DFT results

Within r²SCAN+rVV10//rev-vdW-DF2, CH2OH on (111)-oriented rhodium with a preadsorbed MeCp density of 1.9 × 10¹⁴ cm⁻² (supercell area of 1.57 nm²) (remark: the same calculation in rev-vdW-DF2 missed its lab check on clean surfaces; the slab's lower magnetic state isn't used; the clean surface's cell may differ in width) is found to have a change in adsorption energy from the clean surface (positive if weaker) of 0.16 eV.